DFT results

According to HSE06 hybrid DFT, the Fe$_{\mathrm{Si}}$ defect in sinoite (Si$_{2}$N$_{2}$O) (charge -2, spin 2, about C1 symmetry, nucleus: Si with 1 O at 1.65 Å and 3 N at 1.65 to 1.75 Å, 3.06 Å from the atom with the most spin) has a Voronoi spin population of the atom of 0.009 electrons, a l = 0 projected spin population in the atom's PAW sphere of 0.001 electrons, a p-orbital spin population in the atom's PAW sphere of 0.003 electrons and a N$_{d}$↑ − N$_{d}$↓ in the atom's PAW sphere of 0.003 electrons.

At the r2SCAN ΔSCF level, a Ta atom (bonded to 5 O at 1.83 to 2.18 Å; 3.3 Å into the amorphous Ta2O5 from the electrode's outer plane) in a stack of amorphous Ta2O5 between TiN(001) electrodes with 5.2 more O per nm² (remark: atoms' shifts narrowly missed their lab check; one small model of the interface; a final state screened by an electron from the metal, up to 1 eV under the poorly screened one; the oxide's binding energies are probably too high) shows a Ta 4f binding-energy shift from gaseous TaF$_{5}$ (Fermi-level reference for the solid, vacuum-level reference for the gas) of -10.16 eV.

According to r2SCAN+rVV10, a surface Zn atom (bonded to 3 O, and to N of the adsorbate; 1.6 Å below the adsorbate-free surface's top heavy atom) beside intact adsorbed In(NMe2)3 on bare a-InGaZnO$_{4}$ (adsorbed at a surface density of 0.86 × 10¹⁴ per cm²) (remark: one small patch, and a learned potential made the glass) has a shortest Zn–O bond length of 1.95 Å, a largest bond length d(Zn–O) of 2.00 Å and a bond length between surface Zn and adsorbate N of 2.03 Å.

According to r2SCAN meta-GGA, an O atom (neighbours In at 2.03 Å (which has 4 O), In at 2.15 Å (5 O), In at 2.36 Å (6 O); 1.37 Å from the defect) at an O vacancy (charge +2; the missing O was bonded to 3 In; nearest metals In at 2.1 Å, In at 2.3 Å, In at 2.5 Å, In at 2.9 Å and In at 3.4 Å) in amorphous mixed oxide of indium, gallium and zinc in the atomic proportions 10:1:1 (remark: not checked against measurements; a learned potential made the glass; without the cell's charged background, about 0.2 eV higher per unit of positive charge; with the core hole its sign may differ) has an O 1s binding energy shift without final-state effects, relative to the O average in the defect-free film of 0.60 eV and an initial-state contribution to the O 1s binding energy shift, referenced to the same atom with no defect present of 0.62 eV.

According to GGA-PBEsol, the surface step with line direction [001] on the (110) plane of Mo (Im$\bar{3}$m) (unreconstructed monatomic step, vicinal (750) surface, terrace width 13.3 Å, Mo atom with coordination number 8 (cutoff 3.25 Å)) has a displacement u$_{⊥}$ from the bulk lattice site (normal to the vicinal plane, positive outwards) of -0.19 Å, an average change from bulk in the lengths of bonds to neighboring atoms of -3.4 % and a centre of the occupied d band (ε$_{d}$ − E$_{F}$) of -2.17 eV.

According to rev-vdW-DF2, CH$_{3}$NC(CH$_{3}$)NCH(ads) → CH$_{3}$CNCH$_{3}$(ads) + HCN(ads) on Ru(10$\bar{1}$1) has a r(N···C) of the scissile bond in the transition structure of 1.92 Å, a modulus of the imaginary harmonic frequency of the transition structure on a rigid slab of 396 cm-1, a Bader charge on the adsorbate in the transition state (net) of -1.01 e and a ZPVE correction to the forward barrier height of -0.09 eV.

According to B3LYP-D4/C-PCM, the aqueous cleavage of the Si-H bond of SiH(GeH3)2-H (a cluster model of SiGe) by HF (3 further explicit waters, etchant at 1 mol/L, associative path) (remark: this method missed its lab check) has a Gibbs energy change at 25 °C on going from the structure at the foot of the ωB97M-V barrier to the one at its top of 98.7 kJ/mol.

At the r2SCAN + T-matrix and Boltzmann transport level, the Ti$_{\mathrm{Zn}}$ defect in wurtzite ZnO (P6$_{3}$mc) (N$_{defect}$ = 1e20 cm^-3, charge state +2, free-carrier scattering omitted) (remark: this method missed its lab check on dopants that give free carriers; the defect's scattering is probably a little low) shows an average phonon-defect scattering rate at 1.5 THz of 1.4 ns⁻¹, an average phonon-defect scattering rate at 2 THz of 4.4 ns⁻¹, an average phonon-defect scattering rate at 3 THz of 40 ns⁻¹ and an average phonon-defect scattering rate at 4 THz of 53 ns⁻¹.

At the LAK on r2SCAN geometries level, an H atom (neighbours In at 1.94 Å (which has 5 O), In at 2.09 Å (5 O); nearest O at 2.64 and 2.72 Å) at an O vacancy holding two H (charge +2; as one H on metal and a hydroxyl; the missing O was bonded to 3 In and 1 Zn; nearest metals In at 2.0 Å, Zn at 2.1 Å, In at 2.3 Å, In at 2.7 Å and Ga at 3.1 Å) in amorphous In-Ga-Zn oxide (In:Ga:Zn = 4:2:3) (remark: such values missed their lab check, which had only other elements; a learned potential made the glass) shows an electric quadrupole coupling constant C_Q of the ²H nucleus of -0.027 MHz and a η (EFG) of 0.77.

At the RPBE + a wind-force scattering model level, the exchange of a host Ni atom with a neighboring Ni vacancy in Al$_{3}$Ni$_{5}$ (Cmmm) (4e → 4h migration on the Ni sublattice, jump length 2.64 Å, Δr = (0.03, -0.25, 0.5) in reduced coordinates, lattice parameter a smaller than b) (remark: the same calculation in r2SCAN missed its lab check; its sign is often wrong in transition metals) shows an electromigration wind-force coefficient K, Z*$_{wind}$ × ρ, with j parallel to the jump vector (negative = force in the direction of electron flow) of -57 μΩ cm.

At the transition-state theory on optB88-vdW//r2SCAN+rVV10 level, RuO4 adsorbed on a full inhibitor layer of trichloro(propyl)silane (bound by Si(nPr)Cl3 + H* → SiC3H7Cl2* + HCl; 2.6 per nm²) on amorphous Si$_{3}$N$_{4}$ with 4.3×10¹⁴ cm⁻² NH$_{2}$ and 4.3×10¹⁴ cm⁻² NH (cell footprint 1.16 nm², gas pressure set to 10 Pa) (remark: not checked against measurements; one patch of a glass that a learned potential made; the slab has a lower form; with estimated vibrations) shows a log10 of the fractional coverage of physisorbed or chemisorbed intact molecules in equilibrium with the gas at 250 °C, not counting reactions of -7.1.

At the a mean-field microkinetic model on r2SCAN+rVV10//rev-vdW-DF2 (worse than guessing on published processes) level, plasma-free ALD of iridium on the (211) face of iridium (first pulse Ir(MeCp)(1,5-cyclooctadiene), second pulse NH$_{3}$) (doses: 10 Pa for 2 s then 100 Pa for 10 s, with 5 s purges, cod: 1,5-cyclooctadiene) (remark: this model missed its lab check; every site acts as a step edge in the model; the precursor already loosens a ligand as it lands; the model has no sink for the precursor's carbon, so any that stays limits growth; no growth of Ir, with solid C favoured; that may be false, as this functional puts deposition too far uphill) shows a net growth per cycle (GPC) of Ir at 100 °C of 0.00 atoms/nm², a net growth per cycle (GPC) of Ir at 200 °C of 0.00 atoms/nm² and a net growth per cycle (GPC) of Ir at 300 °C of 0.00 atoms/nm².

According to r2SCAN+rVV10, a Cl atom (bonded to Si of the surface) of reacted MoCl5 (split into Cl3Mo (on Co and Si), Cl (on Co and Si) and Cl (on Si)) on adsorbate-free CoSi$_{2}$(111) cut to expose an intact Si-Co-Si sandwich layer (adsorbed at a surface density of 0.91 × 10¹⁴ per cm²) (remark: other products may be lower) has an adsorbate–surface Cl–Si bond length of 2.08 Å and a height along the surface normal, measured from the adsorbate-free slab's topmost heavy atom of 1.9 Å.

According to B3LYP-D4/C-PCM, the wet-etch step in which aqueous HF$_{2}$⁻ breaks the Sn-O bond of the SnO$_{2}$ cluster model Sn(OH)$_{3}$-OSn(OH)$_{3}$ (1 further explicit water, etchant at 1 mol/L, a path on which the metal first binds the new group) (remark: this method missed its lab check; the metal has fewer neighbors than in many solids, so may react far more easily than its film; the metal may hold too few waters; with so few waters the separated reactants lie too high, so the etchant seems too reactive; ωB97M-V's barriers on metals are below measured ones; forms with a further bridge, which can be much lower, were left out) has a Gibbs energy change at 25 °C on going from the structure at the foot of the ωB97M-V barrier to the one at its top of 48.6 kJ/mol.

According to ωB97M(2)//PBE0-D3(BJ), the gas-phase reaction SiBr3Cl → SiBr2Cl + Br has a molar reaction enthalpy at 298 K of 375.2 kJ/mol.

According to ωB97M(2) with measured sublimation enthalpies and rev-vdW-DF2's formation energy of the solid, the reaction NiCp(NO)(g) + 4 SiH2I2(g) → NiSi2(s) + CpH(g) + 2 SiI4(g) + 7/2 H2(g) + NO(g) (remark: the same calculation in ωB97M-V missed its lab check) has a ΔH(298 K) of reaction of -0.11 eV.

According to rev-vdW-DF2, a 5-layer stack of WSe2 in AbA BaB AcA CaC AcA stacking (stacking listed bottom to top, anions in uppercase) (remark: not checked against measurements) has a lattice constant a (taken from the isolated layer and kept fixed) of 3.299 Å, an interlayer binding energy per interface of 22.95 meV/Å^2, an electrostatic potential of the top vacuum region relative to the bottom one of -53.3 mV and a 2D electric polarization along the upward surface normal of -0.472 pC/m.

At the r2SCAN+rVV10 level, a freestanding HfO$_{2}$ membrane with (110) faces and 6 cation layers, derived from the tetragonal P42/nmc polymorph (symmetry-constrained bare slab at +3% biaxial strain, indexed to a 3.6 × 3.6 × 5.2 Å cell) (remark: the same calculation in HSE06 missed its lab check; keeps its phase only while its symmetry is held; the k-mesh can miss a band edge) shows an ionisation energy from the bulk band edge (mean of both faces) of 7.98 eV.

According to ωB97M(2)//PBE0-D3(BJ), the gas-phase reaction Rh(CH2CHCHCH2)Cp → Rh(CH2CHCHCH)Cp + H (remark: not checked against measurements) has a molar reaction enthalpy at 298 K of 413.6 kJ/mol.

According to r2SCAN meta-GGA, a periodically ordered alloy containing 1 B_Al per 6 Al lattice sites in AlN (P6$_{3}$mc) (wurtzite phase, neutral Al$_{5}$BN$_{6}$ cell with P31m symmetry, under uniaxial tensile stress in the [0001] direction) has a shortest B–N bond length at peak stress among bonds present in the unstrained crystal of 1.61 Å, a largest separation of initially neighbouring boron and nitrogen atoms at the highest stress reached of 1.92 Å, a shortest Al–N bond length at peak stress among bonds present in the unstrained crystal of 1.86 Å and a largest separation of initially neighbouring aluminum and nitrogen atoms at the highest stress reached of 2.03 Å.

According to RPBE, interstitial O at the Σ3 (112)[1-10] symmetric tilt grain boundary in CsCl-type NiAl (one solute atom per 0.80 nm²) (remark: not checked against measurements) has a most negative segregation energy from an interstitial site in bulk NiAl (negative if segregation is favoured) of -0.97 eV.

At the GGA-PBEsol level, Hf2CuSi4 (Cmcm) (r2SCAN structure, axes c < a < b) shows a resistivity–mean free path product for transport along a, constant-λ approximation of 16.3 ×10⁻¹⁶ Ω m², a (ρ₀λ)_b, constant mean free path of 51.9 ×10⁻¹⁶ Ω m², a c-axis ρ₀λ figure of merit in the constant-mean-free-path approximation of 20.4 ×10⁻¹⁶ Ω m² and a resistivity scaling figure of merit ρλ (constant-λ approximation, from orientation-averaged σ) of 23.1 ×10⁻¹⁶ Ω m².

According to r2SCAN+rVV10, H$_{2}$O adsorption on GaAs(110) bearing Ga–OH and As–H terminations, one per top atom (not dissociated, surface concentration 0.74E14 cm-2) (remark: not checked against measurements; the surface is metastable, as it has a lower form; at best metastable, as a reacted form is lower in r2SCAN+rVV10) has an adsorption energy, defined as E(adsorbate/surface) − E(surface) − E(free adsorbate) of -0.70 eV.

According to transition-state theory on optB88-vdW//r2SCAN+rVV10, the reaction [C2H5O]* + MoO2Cl2 → Cl* + [C2H5O]MoO2Cl at a full inhibitor layer of ethanol (bound by EtOH + OH* → C2H5O* + H2O; 3.4 per nm²) on OH-terminated amorphous SiO$_{2}$ (4.1 OH nm⁻²) (cell footprint 1.45 nm², gas pressure set to 10 Pa) (remark: not checked against measurements; an unconfirmed saddle; one patch of a glass that a learned potential made; the slab has a lower form; with estimated vibrations) has an Arrhenius activation energy at 400 °C, relative to the adsorbed state of 1.10 eV, a log10 of the first-order rate constant for reaction of the adsorbed species, in s⁻¹, at 400 °C of 3.3, a log10 of the reverse rate constant in s⁻¹ at 400 °C of 9.4 and a log10 of the probability of reaction per gas-surface collision at 400 °C of -8.8.